Simulation summary

Y3MnAlPS6 [No. 1], close pair by HSE12 (remark: not the ground state; doubtful: it includes the strain energy of another functional's geometry) -> energy of the pair relative to the two isolated defects 0.721 eV
Ta6VMo5C2N6 [Cm], far pair by DFT (PBEsol) (remark: doubtful: the reference from which the result counts may be unsound) -> energy of the pair relative to the two isolated defects 0.079 eV
Ti3Sn6S6P2Se10 [No. 1], close pair by HSE06+D3(BJ) (remark: doubtful: it includes the strain energy of another functional's geometry) -> energy of the pair relative to the two isolated defects -0.032 eV
Mg3Zn18S9P2Te10 [No. 8], close pair by PET-OMAD-S+D3(BJ) (machine-learned potential) (remark: doubtful: the cells may differ in a second way, such as a distortion that only some of them made, so their differences needn't come from the stated change) -> energy of the pair relative to the two isolated defects 0.420 eV
Pd13Pt2Au18 [P1], close pair by EAM (force field) -> energy of the pair relative to the two isolated defects -0.078 eV
lithium cobalt oxide (Li17CoO18) [No. 8], close pair by Hartree-Fock (remark: doubtful: it includes the strain energy of another functional's geometry) -> energy of the pair relative to the two isolated defects -4.855 eV
Mg8PSe7 [No. 8], far pair by PBEsol+SOC (remark: doubtful: it includes the strain energy of another functional's geometry) -> energy of the pair relative to the two isolated defects -0.035 eV
Y9Cu2Pd22Au3 intermetallic [No. 1], middle pair by SG4 (remark: doubtful: it includes the strain energy of another functional's geometry) -> energy of the pair relative to the two isolated defects 0.032 eV
Ca4Ta4SO13 [No. 1], close pair by MACE-MPA-0 (machine-learned potential) -> energy of the pair relative to the two isolated defects -0.601 eV
Ni2B2ClF9 [No. 1], far pair by vdW-DF-cx (remark: not the ground state; doubtful: it includes the strain energy of another functional's geometry) -> energy of the pair relative to the two isolated defects 0.305 eV
Ti4Nb4Mo7Pb [Cmmm], middle pair by HSE06 hybrid DFT (remark: doubtful: it includes the strain energy of another functional's geometry) -> energy of the pair relative to the two isolated defects 0.083 eV
Ag4Cu2Al7In intermetallic [No. 8], far pair by PET-OMAD-S (machine-learned potential) -> energy of the pair relative to the two isolated defects -0.059 eV
Mg7Sc7P2Se12 [No. 1], far pair by DFT (PBEsol) (remark: doubtful: the reference from which the result counts may be unsound) -> energy of the pair relative to the two isolated defects 0.039 eV
Cu4Zn2Sn2CSe7 [No. 8], far pair by mBEEF (remark: doubtful: it includes the strain energy of another functional's geometry) -> energy of the pair relative to the two isolated defects -0.082 eV
Nb5PdSe8 [Pm], middle pair by HSE06 hybrid DFT (remark: doubtful: it includes the strain energy of another functional's geometry) -> energy of the pair relative to the two isolated defects 0.334 eV
Ge7SbSi16 [No. 6], middle pair by DFT-LDA (remark: doubtful: it includes the strain energy of another functional's geometry) -> energy of the pair relative to the two isolated defects 0.192 eV
Ta4BiS7 [Cm], middle pair by r2SCAN meta-GGA (remark: doubtful: it includes the strain energy of another functional's geometry) -> energy of the pair relative to the two isolated defects 0.107 eV
Mg11ScB4N12 [Cmmm], middle pair by PET-OMAD-S (machine-learned potential) -> energy of the pair relative to the two isolated defects 0.536 eV
Ba2Sr2Ge2AsSe7 [No. 1], close pair by HSE06 hybrid DFT (remark: doubtful: the reference from which the result counts may be unsound) -> energy of the pair relative to the two isolated defects -1.125 eV
Pb4O7Br [P1], middle pair by SOGGA11 (remark: doubtful: it includes the strain energy of another functional's geometry) -> energy of the pair relative to the two isolated defects -0.057 eV
NbGa5Se9 [P1], far pair by MACE-MPA-0+D3(BJ) (machine-learned potential) -> energy of the pair relative to the two isolated defects 0.335 eV
Ge8SnSe7 [No. 1], close pair by HSE06 hybrid DFT (remark: doubtful: it includes the strain energy of another functional's geometry) -> energy of the pair relative to the two isolated defects -0.442 eV
ScTi7In2C4P2 [P3m1], middle pair by HISS (remark: doubtful: it includes the strain energy of another functional's geometry) -> energy of the pair relative to the two isolated defects 0.330 eV
Zr4Ti7VMo4 intermetallic [No. 12], far pair by r2SCAN+D3(BJ)-ATM+SOC (remark: doubtful: it includes the strain energy of another functional's geometry) -> energy of the pair relative to the two isolated defects -0.037 eV
In2B25P27 [No. 119], middle pair by SevenNet-0 (machine-learned potential) -> energy of the pair relative to the two isolated defects -0.166 eV
CaCu4Al7Pb intermetallic [No. 1], far pair by r2SCAN meta-GGA (remark: doubtful: the reference from which the result counts may be unsound) -> energy of the pair relative to the two isolated defects 0.132 eV
Sc6FeRu8Sn3 intermetallic [No. 162], far pair by r2SCAN+rVV10 (remark: doubtful: it includes the strain energy of another functional's geometry) -> energy of the pair relative to the two isolated defects 0.073 eV
Mg5Pt20Zn13Sn2 intermetallic [No. 1], far pair by DFT (PBEsol) (remark: doubtful) -> energy of the pair relative to the two isolated defects 0.244 eV
Mg6W3O14N [No. 1], far pair by r2SCAN meta-GGA (remark: doubtful: the reference from which the result counts may be unsound) -> energy of the pair relative to the two isolated defects 0.373 eV
Mg2Ag2Ga2Se5I [No. 9], far pair by DFT (PBEsol) (remark: doubtful) -> energy of the pair relative to the two isolated defects 0.095 eV
Be7FeCu8 [I4/mmm], close pair by PET-OMat-S (machine-learned potential) -> energy of the pair relative to the two isolated defects -0.313 eV
La3Y6In9Bi2Te16 [No. 1], middle pair by TM (remark: doubtful: it includes the strain energy of another functional's geometry) -> energy of the pair relative to the two isolated defects 0.152 eV